DFT results

Task: estimate the r2SCAN result for CoNb4Se8 (P6_3/mmc).
Answer: bulk modulus 67 GPa